CoAl2 (I4/mmm, No. 139) (on the lattice of RuAl2) was studied in mTASK, where its electronic DOS in a window of about ±0.2 eV centered on the Fermi energy equals 0.100 states/eV per atom, its near-EF spin polarization equals 90.97 % and its largest local spin magnetic moment μ_spin equals 1.210 μB. HfTi2C2 (P3m1, No. 156) (at 2.5 GPa) was studied in r²SCAN, where its electronic DOS in a window of about ±0.2 eV centered on the Fermi energy equals 0.347 states/eV per atom. Within HSEsol, NbWCoCu (Pmm2, No. 25) (on the lattice of NbWIrCu) is found to have an electronic DOS in a window of about ±0.2 eV centered on the Fermi energy of 0.540 states/eV per atom and a ⟨vF⟩ of 4.636 10⁵ m/s. WC-type tantalum mononitride (-3.6% biaxial strain in the (10-10) plane, other dimensions held) was studied in revTPSS, where its electronic DOS in a window of about ±0.2 eV centered on the Fermi energy equals 0.035 states/eV per atom. FeRhPd2 (P4/mmm, No. 123) (on the lattice of FeRhNi2) was studied in TPSS, where its electronic DOS in a window of about ±0.2 eV centered on the Fermi energy equals 0.869 states/eV per atom, its ⟨vF⟩ equals 3.633 10⁵ m/s, its near-EF spin polarization equals -7.03 % and its largest local spin magnetic moment μ_spin equals 2.982 μB. Within r²SCAN, Mg3Lu4Al (P4/mmm, No. 123) (+2.4% biaxial strain in the (001) plane) is found to have an electronic DOS in a window of about ±0.2 eV centered on the Fermi energy of 0.746 states/eV per atom, an elastic strain energy of 5.976 meV/atom and an average in-plane stress (tensile positive) of 1.655 GPa. Ti4CrN4 (I4/m, No. 87) (+1.2% biaxial strain in the (001) plane) was studied in HISS, where its electronic DOS in a window of about ±0.2 eV centered on the Fermi energy equals 0.298 states/eV per atom, its near-EF spin polarization equals 4.54 % and its largest local spin magnetic moment μ_spin equals 2.935 μB. YSi2 (P6/mmm) was studied in HSE06, where its electronic DOS in a window of about ±0.2 eV centered on the Fermi energy equals 0.510 states/eV per atom and its ⟨vF⟩ equals 8.423 10⁵ m/s.